Y2Cu2O5 [Pnma], neutral Cu vacancy, site 4c at 0.41 0.25 0.88, Cu-rich by r2SCAN meta-GGA -> unrelaxed formation energy 3.81 eV
BaRuO4F [P-1], (021) surface, ending in O over O, O, O and BaRuF, from the bulk band edges by r2SCAN meta-GGA -> ionization energy 5.7 eV
Sr3CaRhO6 [R-3c], (02-21) surface, ending in O over O, SrCaO (out of SrCaO2) and O, from the bulk band edges by r2SCAN meta-GGA -> electron affinity 4.1 eV
B6Co21Sc2 [Fm-3m], dilute-limit Au incorporation by r2SCAN meta-GGA (remark: it replaces Sc; with a chemical potential of -1.66 eV for the replaced atom) -> heat of solution from its element 0.58 eV
Ag6O8SeSi [I41/amd], Sr dopant on an Ag site (Sr_Ag), 8e site (0, 0.25, 0.11) by HSE06 hybrid DFT -> transition level above valence band (+1/0) 0.65 eV, transition level below conduction band (+1/0) 0.16 eV
neptunium triiodide (NpI3) [Cmcm], (010) surface, terminated by I over 2 I by r2SCAN+rVV10 -> surface energy 0.1 J/m2
monoclinic lithium boron nitride, antisite B on the N sublattice (B_N), Wyck. 4e, frac. coords 0.07 0.56 0.78, defect's lowest-energy growth limit by r2SCAN with HSE06 band edges -> formation energy with Fermi level at valence band top (charge +2) 2.21 eV, formation energy with Fermi level at valence band top (charge +1) 2.27 eV, formation energy with Fermi level at valence band top (charge 0) 3.25 eV, formation energy with Fermi level at valence band top (charge -1) 5.83 eV, formation energy with Fermi level at valence band top (charge -2) 9.38 eV
MgCdTe2 [I-42d], F on Te's site by r2SCAN+rVV10 with HSE06 band edges -> transition level above valence band (+1/-1) 1.53 eV, transition level below conduction band (+1/-1) 0.92 eV
BaV4O9 [P2/c], (10-1) surface, ending in O over O, from the bulk band edges by r2SCAN+U -> ionization energy 5.8 eV
Al2GaN3 [Cc], antisite N on the Ga sublattice (N_Ga) by r2SCAN with HSE06 band edges -> zero phonon line (electron capture at charge +1) 2.39 eV, relaxation energy (electron capture at charge +1) 1.02 eV, mean phonon energy (electron capture at charge +1) 56 meV, lower bound on the Huang Rhys factor (electron capture at charge +1) 18.1, classical barrier to nonradiative capture (electron capture at charge +1) 0.46 eV, emission peak if radiative (electron capture at charge +1) 1.38 eV
GeK4P4S12(11-1) surface [C2/c], terminated by S over a half-occupied layer of K, S, S and K, from the bulk band edges by r2SCAN+rVV10 -> electron affinity 3.0 eV
β-Ga2O3 [C2/m], Li on Ga's site next to Zr on Ga's site by PBE0 -> binding energy (positive if they attract) (Li_Ga(+1) + Zr_Ga(+1) → Li_Ga–Zr_Ga(+2)) -0.17 eV, binding energy (positive if they attract) (Li_Ga(0) + Zr_Ga(+1) → Li_Ga–Zr_Ga(+1)) 0.21 eV, binding energy (positive if they attract) (Li_Ga(-1) + Zr_Ga(+1) → Li_Ga–Zr_Ga(0)) 0.77 eV, binding energy (positive if they attract) (Li_Ga(-2) + Zr_Ga(+1) → Li_Ga–Zr_Ga(-1)) 1.19 eV
B2BeNa2O5 [C2/c], Si dopant on a B site (Si_B) by r2SCAN with HSE06 band edges -> emission width at 300 K (hole capture at charge -1) 0.99 eV
Mg2Se4Si [Pnma], Eu dopant on a Mg site (Eu_Mg), 4c site (0.23, 0.25, 0.49), most favorable growth conditions for this defect by r2SCAN with HSE06 band edges -> formation energy with Fermi level in mid gap 0.71 eV
Ca11O18SSi4(101) surface [I4/mmm], terminated by Ca over 2 O, from the bulk band edges by r2SCAN meta-GGA -> ionization energy 5.3 eV
MoS2 [P63/mmc], H migration by the interstitial mechanism, bulk 2H, charge +1 by HSE06 hybrid DFT -> migration barrier (within the (0 0 1) plane) 0.28 eV
Ag2GeS3(010) surface [Cmc21], terminated by Ag2S over Ge by r2SCAN meta-GGA -> tensile surface stress averaged over directions -0.1 N/m
strontium orthogermanate (Sr2GeO4) [P21/c], neutral missing Ge atom (v_Ge), under germanium-rich conditions by r2SCAN meta-GGA -> formation energy 8.6 eV
LaZn3As3 [Pnma], C on As's site, site 4c at 0.41 0.25 0.38, in the growth that favours it most by r2SCAN with HSE06 band edges -> formation energy with Fermi level in mid gap 2.33 eV
manganese mononitride (MnN) [Pmmn], (101) surface, terminated by 3 Mn over 2 N by r2SCAN meta-GGA -> work function 4.0 eV
4H-silicon carbide [P63mc], migration of the Na interstitial, 1+ charge state by HSE06 hybrid DFT -> migration barrier (within the (0 0 1) plane) 2.91 eV
body-centered cubic tantalum(211) surface, terminated by a half-occupied layer of Ta over Ta by r2SCAN meta-GGA -> outer atoms move out from slab middle (Ta) -0.27 Å
BaHfO8V2(0001) surface [P-3m1], terminated by a half-occupied layer of Ba over O by r2SCAN meta-GGA -> empty surface states below conduction bottom 0.16 eV, tensile surface stress averaged over directions 0.0 N/m
Pb2ZrTiO6 [P4mm], Bi on Pb's site, in the growth that favours it most by r2SCAN with HSE06 band edges (remark: further charges may be stable) -> formation energy with Fermi level in mid gap 0.00 eV